Computed values

Compound  Case  Functional  Average distance between the defect Al atom and 4 neighboring O atoms [Å]
cubic yttrium oxide  substitutional Al impurity at the Y site (AlY), charge state +1, slightly distorted from C2 to C1 symmetry  PBEsol at r2SCAN's lattice  1.870